Simulation summary

| compound | symmetry | system | method | remark | result |
|---|---|---|---|---|---|
| lanthanum cobalt boride LaCo2B2 | I4/mmm, No. 139 | (100) surface plane, 7.1 Å film | DFT (PBE) | - | density of states within about 0.2 eV of the Fermi level 0.726 states/eV per atom |
| As2Ga2InP | I-4m2, No. 119 | - | DFT (PBEsol) | without LO-TO splitting | highest zone-center phonon frequency 334 cm⁻¹ |
| chromium tantalum carbide CrTaC2 | R-3m, No. 166 | (10-10) surface plane, 3.6 Å film | MACE-MPA-0 (machine-learned potential) | - | surface energy 2.3 J/m² |
| magnesium zinc oxide Mg3Zn2O5 | C2/m, No. 12 | neutral Zn vacancy, 30-atom cell | DFT (PBE) | - | net spin moment of the cell 2 μB; largest spin moment on one atom 0.205 μB |